Computed values

crystal, space group, system, functional, remark, result
amorphous In-Ga-Zn oxide (In:Ga:Zn = 2:3:1), -, "Ga atom (neighbours O at 1.84, 1.84, 1.86 and 1.87 Å; nearest metal Ga at 2.91 Å; 2.25 Å from the defect) at an O vacancy (charge +2; the missing O was bonded to 1 In and 2 Ga; nearest metals Ga at 2.2 Å, In at 2.3 Å, Ga at 2.4 Å, Ga at 3.4 Å and Zn at 3.5 Å)", HSE06 on r2SCAN geometries, such values missed their lab check; a learned potential made the glass, quadrupole coupling C_Q of ⁷¹Ga 25.7 MHz; field-gradient asymmetry η 0.44
Ge, -, "O–B defect pair (O_i–B_Ge), at the measured lattice, charge -1, atom: O with 1 B at 1.37 Å and 1 Ge at 1.79 Å, part of the defect", DFT (r2SCAN), -, Bader charge of O (ground state) -1.47 e
non-crystalline Ga-Zn oxide of metal composition Ga:Zn = 1:5, -, "Ga atom (with a share of the trapped electrons; neighbours O at 1.93, 1.99, 2.01 and 2.08 Å; nearest metal Zn at 2.39 Å; 2.26 Å from the defect) at an O vacancy holding one H (charge -1; as H on metal; the missing O was bonded to 1 Ga and 3 Zn; nearest metals Zn at 1.4 Å, Zn at 1.9 Å, Zn at 2.0 Å, Ga at 2.3 Å and Zn at 3.3 Å)", LAK ΔSCF on r2SCAN geometries, "not checked against measurements; a learned potential made the glass; it may ionize in a larger cell; metals trap two of the electrons, and in HSE06 such forms are almost never as stable as charge +1; without the cell's charged background, about 0.2 eV higher per unit of positive charge", core-level Ga 2p binding-energy shift (relative to its element's mean in the defect-free film) -0.84 eV
Ni2Si, Pnma, "F migration by the interstitial mechanism, in the fastest direction, along [010], under 1 bar each of HF and H2, as if the solution stayed dilute and no compound formed", RPBE + harmonic transition-state theory on rescaled r2SCAN geometries and vibrations, not checked against measurements, log10 of the permeability in atoms/(m s) (100 °C) -39.2; log10 of the permeability in atoms/(m s) (400 °C) -14.0; log10 of the permeability in atoms/(m s) (800 °C) -2.3